BaScAs (P4/nmm, #129) by HSE06 hybrid DFT → density of states within about 0.4 eV of the Fermi level 0.567 states/eV per atom
Fe3C-type Pt3Si, point defect Co_Pt (site 2 of 2), substituted fraction x = 1/24 by HSE12s → density of states within about 0.4 eV of the Fermi level 0.227 states/eV per atom, spin polarisation near the Fermi level -0.97 %, net spin moment of the cell 1.959 μB, largest spin moment on one atom 2.028 μB
Hf2ZrIrAu2Al3 (Amm2, #38), point defect Nb_Zr, substituted fraction x = 1/4 by r2SCAN meta-GGA → density of states within about 0.4 eV of the Fermi level 0.468 states/eV per atom
MgIrZn (Imma), Au substituting for Ir, 8.33% Au by r2SCAN+D3(BJ) → density of states within about 0.4 eV of the Fermi level 0.462 states/eV per atom
π-phase Mg3FeAl9Si5 by DFT (PBEsol) → density of states within about 0.4 eV of the Fermi level 0.251 states/eV per atom
FePd7 (Fm-3m, #225), neutral point defect V_Pd (next to 2 Fe and 10 Pd), simulation box of 32 atoms by r2SCAN+rVV10 → density of states within about 0.4 eV of the Fermi level 0.971 states/eV per atom, spin polarisation near the Fermi level -46.32 %, net spin moment of the cell 23.96 μB, largest spin moment on one atom 3.639 μB
ScNb2Al (P4/mmm, #123) by DFT (PBEsol) → density of states within about 0.4 eV of the Fermi level 0.864 states/eV per atom
Zn3GaAl12 (P4/mmm, #123), neutral point defect Ga_Al (site 5 of 5), simulation box of 32 atoms by EV93 → density of states within about 0.4 eV of the Fermi level 0.387 states/eV per atom
Ca3Pt2Ga9 (C2/m, #12), neutral point defect Ca_Pt, simulation box of 28 atoms by DFT (PBEsol) → density of states within about 0.4 eV of the Fermi level 0.282 states/eV per atom
Hf4Ru5Zn (P4/mmm, #123), neutral point defect Ru_Zn, simulation box of 40 atoms by r2SCAN meta-GGA → density of states within about 0.4 eV of the Fermi level 0.368 states/eV per atom
ZnAl (P4/nmm), neutral O interstitial, 32-atom cell by DFT (PBEsol) (remark: doubtful) → density of states within about 0.4 eV of the Fermi level 0.327 states/eV per atom
PdAu2Zn5 (C2/m, #12), point defect Ni_Pd, substituted fraction x = 1/4 by DFT (PBEsol) → density of states within about 0.4 eV of the Fermi level 0.242 states/eV per atom
Hf2Zr2CN (C2, #5) by SCAN → density of states within about 0.4 eV of the Fermi level 0.472 states/eV per atom
TiCoCuAl (F-43m, #216), point defect W_Ti, substituted fraction x = 1/8 by r2SCAN meta-GGA → density of states within about 0.4 eV of the Fermi level 0.686 states/eV per atom
Ti6NbBi (Amm2, #38) by DFT-LDA → density of states within about 0.4 eV of the Fermi level 1.281 states/eV per atom
Ti4InGeC2 (P-6m2, #187), neutral point defect V_Ti (site 1 of 2), simulation box of 32 atoms by r2SCAN meta-GGA (remark: doubtful: the average over energy may be far from the value at the Fermi level itself, and can even change the other way) → density of states within about 0.4 eV of the Fermi level 0.393 states/eV per atom
TiPt3Te8 (P-3m1, #164), neutral point defect V_Te (site 1 of 4), simulation box of 36 atoms by optB88-vdW → density of states within about 0.4 eV of the Fermi level 0.538 states/eV per atom
BaSc2Pt2 (I4/mmm), Zr substituting for Sc, 1 in 10 by r2SCAN+SOC (remark: doubtful: the average over energy may be far from the value at the Fermi level itself, and can even change the other way) → density of states within about 0.4 eV of the Fermi level 0.765 states/eV per atom
Zn2ScAs2 (P-3m1, #164) by r2SCAN meta-GGA → density of states within about 0.4 eV of the Fermi level 0.416 states/eV per atom
Nb3S4 (P63/m, #176) by r2SCAN meta-GGA → density of states within about 0.4 eV of the Fermi level 0.421 states/eV per atom
Ti2VMo5 (I4/mmm), Ta substituting for V, 1 in 4 by HISS → density of states within about 0.4 eV of the Fermi level 0.860 states/eV per atom
Mg4Rh7As6 (Im-3m, #229) by vdW-DF3-opt2 → density of states within about 0.4 eV of the Fermi level 0.368 states/eV per atom
Ba3CaNi (R-3m, #166) by DFT (PBEsol) → density of states within about 0.4 eV of the Fermi level 0.888 states/eV per atom
Sr14CaMg (P4/mmm, #123), neutral point defect H_i, simulation box of 32 atoms by DFT (PBEsol) → density of states within about 0.4 eV of the Fermi level 1.232 states/eV per atom